Crystal & Space group & System & Method & Remark & Result & expt. \\
\hline
SnSSe & No. 74 & neutral Sn self-interstitial, 24-atom cell, from the pure elements & PBE+D3(BJ) & - & defect formation enthalpy ΔH_f 0.01 eV & - \\
InGaPSb & No. 25 & neutral Li interstitial, 32-atom cell & LAK & - & calculated maximum bandgap in the neighbourhood of the Fermi energy 0.332 eV; calculated energy gap between occupied and unoccupied states 0.000 eV & - \\
MnRuO3 & R3c & - & r²SCAN & doubtful & net spin moment 0.60 Bohr magnetons per atom & - \\
SiGe (0 0 1) & No. 51 & 11.2 Å film, hydrogen-capped & PET-OMAD-S (machine-learned potential) & - & surface energy referenced to the bulk and molecular H₂ 0.584 J/m^2 & - \\
calcium lanthanum sulfide & No. 122 & - & r2SCAN+D3(BJ) & - & calculated maximum bandgap in the neighbourhood of the Fermi energy 2.483 eV; calculated energy gap between occupied and unoccupied states 2.483 eV & CaLa2S4 (Th3P4 type, I-43d): band gap = 2.7 eV (powder) \\
CrW₃C₂N₂ & No. 42 & neutral vacancy on the W sublattice (next to 4 C and 2 N), under -2.4% of biaxial strain in the (001) plane (on the ordered crystal's own axes), 24-atom cell, from the pure elements & MACE-MPA-0 (machine-learned potential) & - & defect formation enthalpy ΔH_f 2.08 eV & - \\
zinc telluride (10-10) & No. 186 & 5.0 Å film & GGA-PBEsol & - & valence band maximum below the vacuum level 4.24 eV & ZnTe (cubic): ionisation energy = 5.76 eV (298 K, photoelectric threshold) \\
Al6C3SeS2 & P31m & (10-10) surface, 5.2 Å film & GGA-PBEsol & - & avg. NN distance r_NN 2.006 Å; slab thickness d between the centres of the outermost atoms 3.834 Å; minimum nearest-neighbour distance 1.847 Å & - \\